First-principles data

crystal, symmetry, theory, remark, theoretical band gap [eV]
NaGeI3, Pm-3m, PBEsol, doubtful: the gap is so narrow that the bands may be crossed or inverted, 0.11
NbWCrN3, P3m1, r²SCAN, not the ground state; doubtful, 0.00